Computed values

Pt2CaSr2 (P4/mbm)
functional: r2SCAN
bandgap calculated with spin–orbit coupling (SOC): 0.00 eV

AuPtRh2Sc4 (R-3m)
functional: r2SCAN
bandgap calculated with spin–orbit coupling (SOC): 0.00 eV